Simulation summary

Compound	Space group	Functional	Density-of-states mass of conduction electrons [mₑ]	Conduction band effective density of states Nc at 300 K [cm⁻³]	gap to the next-higher conduction band [eV]	Hole effective mass mh* [mₑ]	Hole density-of-states effective mass [mₑ]	NV (300 K) [cm⁻³]
Be1 Ca1 F1 O4 P1	P2_1/c	DFT (r2SCAN)	0.63	1.2e+19	0.51	10	10	8.2e+20
RbLi2As	Pmmn	r2SCAN+rVV10	0.26	3.4e+18	0.97	0.58	1.4	4.1e+19
Cs5 F6 Tl1	C2/m	DFT (r2SCAN)	3.5	1.6e+20	0.18	8.8	13	1.2e+21
O12 Pd1 Sr4 Ti3	P-1	DFT (r2SCAN)	1.2	3.3e+19	0.34	3.7	8.9	6.7e+20